DFT results

With DFT (PBEsol), we obtain for a (110) film of HfTiNbSn (about 12 Å thick, with Al for the outermost Sn) a work function of 4.40 eV.

With rVV10, we obtain for a Ni dopant on an Al site in D0c Pt3Al (substituted fraction x = 1/8) a density of states within about 0.4 eV of the Fermi level of 0.794 states/eV per atom, a net spin moment of the cell of 0.000 μB and a largest spin moment on one atom of 0.000 μB.

With HISS, we obtain for a neutral Pt vacancy (site 2 of 5) in Y3TaPt12 (space group P4/mmm) (32-atom cell) a density of states within about 0.4 eV of the Fermi level of 0.350 states/eV per atom.

With r2SCAN+SOC, we obtain for a neutral Ga-on-La antisite in La2YGaN (space group P4/mmm) (30-atom cell, from the pure elements) (remark: doubtful: it includes the strain energy of another functional's geometry) a formation energy of 2.29 eV.

With HSE12, we obtain for the (0 0 1) face of pyroxene-type FeGeO3 (5.0 Å thick film) (remark: doubtful: this k-mesh is coarse for a metal) an ionization potential of 6.43 eV.

With DFT (PBEsol), we obtain for Nb4GaTe6Se2 (space group No. 44) a density of states within about 0.4 eV of the Fermi level of 0.515 states/eV per atom.

With BLYP, we obtain for the (1 1 0) face of ScZrZn2 (space group No. 123) (9.2 Å thick film) a work function of 2.73 eV.

With MS-B86bl, we obtain for ordered CaMg0.25Zn0.75 (space group No. 139) a density of states within about 0.4 eV of the Fermi level of 0.728 states/eV per atom.

With r2SCAN meta-GGA, we obtain for P substituting for N (site 2 of 5) in In3Ga3N5As (space group P3m1) (1 in 20) a calculated gap between filled and empty levels of 0.000 eV.

With TPSS, we obtain for a N dopant on a C site (next to 6 Ta) in ordered Ta0.5Nb0.5C (space group No. 166) (25% N doping) a density of states within about 0.4 eV of the Fermi level of 0.332 states/eV per atom.

Calculations on the (10-10) surface of Mg2RhAl3 (space group P63/mmc) (4.5 Å film) with r2SCAN meta-GGA yield a density of states within about 0.2 eV of the Fermi level of 0.546 states/eV per atom.

Calculations on TaVAl6 (space group P4/mmm) with DFT (PBEsol) yield a formation energy of -0.30 eV per atom.